DFT results

vacuum-separated Hf$_{0.5}$Zr$_{0.5}$O$_2$ (100) slab containing 6 cation layers and constructed from the monoclinic structure (space group P21/c), Hf and Zr ordered in alternating planes, 1 × (O → 2 F) per face per 27 Å² surface cell by r²SCAN+rVV10 (remark: not checked against measurements; the k-mesh can miss a band edge) -> ionisation energy (face with the higher vacuum level) 9.10 eV, ionisation energy (face with the lower vacuum level) 8.99 eV, electron affinity (face with the higher vacuum level) 4.72 eV, electron affinity (face with the lower vacuum level) 4.61 eV, theoretical band gap (counting any surface states) 4.38 eV
single Co atom adsorbed on Cu(110) by transition-state theory on RPBE with r²SCAN+rVV10's prefactor (remark: the same calculation in r2SCAN+rVV10 missed its lab check on barriers; the prefactor is assumed, and may be tenfold off) -> rate per path of hopping in the easiest direction (25 °C) 3.7e+07 s⁻¹, rate per path of hopping in the easiest direction (100 °C) 3.8e+08 s⁻¹, rate per path of hopping in the easiest direction (250 °C) 5.5e+09 s⁻¹, rate per path of hopping in the easiest direction (400 °C) 2.4e+10 s⁻¹